Calculated properties

1. Zr4InAl (P-6m2): r²SCAN electronic density of states near the Fermi level (within about 0.2 eV) 0.939 states/eV per atom, directionally averaged bare plasma frequency 3.485 eV, ab-plane unscreened plasma frequency 2.853 eV, unscreened plasma frequency along c 4.490 eV, (ρλ)_avg over directions 13.56 10⁻¹⁶ Ω m², bulk resistivity × MFP, basal plane 19.46 10⁻¹⁶ Ω m²
2. In2AlP2As (P-3m1): SG4 electronic density of states near the Fermi level (within about 0.2 eV) 0.422 states/eV per atom